m-zirconium dioxide, H interstitial next to a N dopant on an O site, charge +1, spin 1/2, on the O site with 3 Zr at a mean 2.09 Å, about C1 symmetry, nucleus: Zr with 6 O at 2.05 to 2.23 Å and 1 N at 2.37 Å, 2.37 Å from the atom with the most spin / r2SCAN on HSE06 geometries (remark: this charge is never the stable one; the isotropic part is numerically unsure by about 3 MHz; the isotropic part lacks core polarization; in a test radical the isotropic part was over 25% off the all-electron value) / isotropic ⁹¹Zr HFCC -4.27 MHz